First-principles data

Within DFT (r2SCAN), Ni1 Sc6 Se2 (No. 189) is found to have a mean Bader basin volume V_Bader of Sc of 14.3 Å3, a mean Bader basin volume V_Bader of Ni of 31.7 Å3 and a mean Bader basin volume V_Bader of Se of 29.3 Å3. Within DFT (r2SCAN), Ge1 Se2 Y3 (No. 71) is found to have a mean Bader basin volume V_Bader of Y of 16.1 Å3, a mean Bader basin volume V_Bader of Ge of 34.8 Å3 and a mean Bader basin volume V_Bader of Se of 32.3 Å3. Within r2SCAN+rVV10, Ac1 I6 Li2 Rb1 (No. 148) is found to have a mean Bader basin volume V_Bader of Rb of 29.9 Å3, a mean Bader basin volume V_Bader of Li of 4.4 Å3, a mean Bader basin volume V_Bader of Ac of 26.7 Å3 and a mean Bader basin volume V_Bader of I of 54.4 Å3. Cu1 Ga2 Pd3 (No. 72) was studied in DFT (r2SCAN), where its mean Bader basin volume V_Bader of Pd equals 17.1 Å3, its mean Bader basin volume V_Bader of Cu equals 11.9 Å3 and its mean Bader basin volume V_Bader of Ga equals 12.1 Å3. Within DFT (r2SCAN), Sc5Pt4In (P4/mmm) is found to have a mean Bader basin volume V_Bader of Sc of 10.7 Å3, a mean Bader basin volume V_Bader of Pt of 25.9 Å3 and a mean Bader basin volume V_Bader of In of 30.3 Å3. Within DFT (r2SCAN), Au1 O1 Sc2 Y1 (No. 123) is found to have a mean Bader basin volume V_Bader of Y of 15.0 Å3, a mean Bader basin volume V_Bader of Sc of 12.2 Å3, a mean Bader basin volume V_Bader of Au of 38.5 Å3 and a mean Bader basin volume V_Bader of O of 11.9 Å3. ZrIn3 (I4/mmm) was studied in DFT (r2SCAN), where its mean Bader basin volume V_Bader of Zr equals 17.7 Å3 and its mean Bader basin volume V_Bader of In equals 23.8 Å3. Np1 Rb2 S6 Ta1 (No. 166) was studied in r2SCAN+rVV10, where its mean Bader basin volume V_Bader of Rb equals 27.3 Å3, its mean Bader basin volume V_Bader of Np equals 17.8 Å3, its mean Bader basin volume V_Bader of Ta equals 11.8 Å3 and its mean Bader basin volume V_Bader of S equals 30.1 Å3. Ba1 Ca1 La2 Ru1 (No. 123) was studied in DFT (r2SCAN), where its mean Bader basin volume V_Bader of Ba equals 43.1 Å3, its mean Bader basin volume V_Bader of Ca equals 20.1 Å3, its mean Bader basin volume V_Bader of La equals 38.4 Å3 and its mean Bader basin volume V_Bader of Ru equals 44.2 Å3. Within DFT (r2SCAN), Ag1 Ge4 Ir3 Sr2 (No. 115) is found to have a mean Bader basin volume V_Bader of Sr of 17.4 Å3, a mean Bader basin volume V_Bader of Ir of 24.4 Å3, a mean Bader basin volume V_Bader of Ag of 19.1 Å3 and a mean Bader basin volume V_Bader of Ge of 16.8 Å3. Ag9GaSe6 (P213) was studied in DFT (r2SCAN), where its mean Bader basin volume V_Bader of Ag equals 19.9 Å3, its mean Bader basin volume V_Bader of Ga equals 13.8 Å3 and its mean Bader basin volume V_Bader of Se equals 26.2 Å3. Cl7 Rb1 Sb2 (No. 2) was studied in r2SCAN+rVV10, where its mean Bader basin volume V_Bader of Rb equals 28.0 Å3, its mean Bader basin volume V_Bader of Sb equals 20.5 Å3 and its mean Bader basin volume V_Bader of Cl equals 32.0 Å3. Fe3VSb2(PO4)6 (P1) was studied in r2SCAN+U, where its mean Bader basin volume V_Bader of Fe equals 7.7 Å3, its mean Bader basin volume V_Bader of V equals 8.0 Å3, its mean Bader basin volume V_Bader of Sb equals 20.3 Å3, its mean Bader basin volume V_Bader of P equals 2.8 Å3 and its mean Bader basin volume V_Bader of O equals 15.7 Å3. wurtzite-stannite Cu2ZnGeS4 was studied in DFT (r2SCAN), where its mean Bader basin volume V_Bader of Cu equals 13.7 Å3, its mean Bader basin volume V_Bader of Zn equals 13.0 Å3, its mean Bader basin volume V_Bader of Ge equals 13.2 Å3 and its mean Bader basin volume V_Bader of S equals 23.7 Å3. Y3AuAl3Ge2 (P-62m) was studied in DFT (r2SCAN), where its mean Bader basin volume V_Bader of Y equals 16.0 Å3, its mean Bader basin volume V_Bader of Au equals 33.5 Å3, its mean Bader basin volume V_Bader of Al equals 13.6 Å3 and its mean Bader basin volume V_Bader of Ge equals 30.1 Å3. Within DFT (r2SCAN), Ca2 Pd1 Sr1 Y1 (No. 123) is found to have a mean Bader basin volume V_Bader of Sr of 34.5 Å3, a mean Bader basin volume V_Bader of Ca of 20.2 Å3, a mean Bader basin volume V_Bader of Y of 46.8 Å3 and a mean Bader basin volume V_Bader of Pd of 61.9 Å3. Within DFT (r2SCAN), CaCu10Ag (Pmmm) is found to have a mean Bader basin volume V_Bader of Ca of 13.0 Å3, a mean Bader basin volume V_Bader of Cu of 13.7 Å3 and a mean Bader basin volume V_Bader of Ag of 18.7 Å3. Within r2SCAN+rVV10, Bi2 Ca6 Rh1 (No. 189) is found to have a mean Bader basin volume V_Bader of Ca of 16.8 Å3, a mean Bader basin volume V_Bader of Rh of 57.0 Å3 and a mean Bader basin volume V_Bader of Bi of 56.2 Å3. CsLi6NbO6 (R-3m) was studied in DFT (r2SCAN), where its mean Bader basin volume V_Bader of Cs equals 26.8 Å3, its mean Bader basin volume V_Bader of Li equals 2.9 Å3, its mean Bader basin volume V_Bader of Nb equals 9.1 Å3 and its mean Bader basin volume V_Bader of O equals 15.6 Å3. Au1 Ba8 Ir2 (No. 12) was studied in DFT (r2SCAN), where its mean Bader basin volume V_Bader of Ba equals 47.7 Å3, its mean Bader basin volume V_Bader of Ir equals 46.6 Å3 and its mean Bader basin volume V_Bader of Au equals 55.5 Å3. C2 Ni1 Tb1 (No. 38) was studied in DFT (r2SCAN), where its mean Bader basin volume V_Bader of Tb equals 14.9 Å3, its mean Bader basin volume V_Bader of Ni equals 12.4 Å3 and its mean Bader basin volume V_Bader of C equals 10.7 Å3. Within DFT (r2SCAN), Ga1 Sc1 (No. 123) is found to have a mean Bader basin volume V_Bader of Sc of 12.3 Å3 and a mean Bader basin volume V_Bader of Ga of 24.8 Å3. La7P5S (Cmcm) was studied in r2SCAN+rVV10, where its mean Bader basin volume V_Bader of La equals 24.7 Å3, its mean Bader basin volume V_Bader of P equals 31.9 Å3 and its mean Bader basin volume V_Bader of S equals 33.2 Å3. Fe3 Rh1 (No. 123) was studied in DFT (r2SCAN), where its mean Bader basin volume V_Bader of Fe equals 11.4 Å3 and its mean Bader basin volume V_Bader of Rh equals 16.2 Å3.